Simulation summary

crystal, symmetry, system, measured, functional, result
LaAg8In3, I41/amd, element: La, -, "a learned potential, harmonic, on a structure that the potential relaxed and DFT didn't", "MLIP-predicted lowest ω_opt(Γ) (< 0 if imaginary) 26 cm⁻¹; ω_max(Γ) (MLIP, no LO-TO splitting) 181 cm⁻¹; phonon ω_min over cell-doubling q (ML potential, < 0 if imaginary) -7 cm⁻¹; highest phonon frequency from a machine-learned interatomic potential 188 cm⁻¹"
hexagonal SnCuY3S7, P6_3, -, "density = 4.468 g/cm³ (hexagonal, X-ray density)", DFT (r2SCAN), volumetric mass density 4.35 g/cm^3; energy relative to competing phases 17 meV per atom; cohesive energy 5.00 eV per atom
half-Heusler PtMgSb, -, -, -, DFT (r2SCAN), intrinsic resistivity at 300 K 11.7 μΩ-cm
Zr3Si4Se, Pmmn, -, -, DFT (r2SCAN), cell volume per atom 17.7 Å³ per atom
orthorhombic InBiS2, Cmcm, -, -, r2SCAN+rVV10, E_form -0.53 eV per atom
tetragonal In4ZnAg, P4/nbm, -, -, DFT (r2SCAN), average interband ε2 from 800 to 2500 nm 69.9; average 700–1350 nm optical absorption per particle volume for a small spherical nanoparticle in water 1.3 μm² per μm³; average 400–700 nm optical absorption per particle volume for a small spherical nanoparticle in water 5.3 μm² per μm³
trigonal Sr2BaH6, P-3m1, -, -, HSE06+D3, magnetization M 0.00 μB per atom
rhombohedral CuOs3Y2, R-3m, -, -, DFT (r2SCAN), magnetization M 0.00 μB per atom